At the r2SCAN0 level, Ba23Sr8AgO32 [No. 123] shows an atomic volume of 20 Å³ per atom.
At the DFT-r2SCAN level, CePd2Al [No. 62] shows an atomic volume of 19 Å³ per atom.